DFT results

orthorhombic Mo3WS4Te4 (space group Pmm2, #25), neutral missing Te atom (next to 3 Mo), relative to the pure elements, supercell of 24 atoms / DFT (LDA) (remark: doubtful: it includes the strain energy of another functional's geometry) / formation enthalpy: 2.96 eV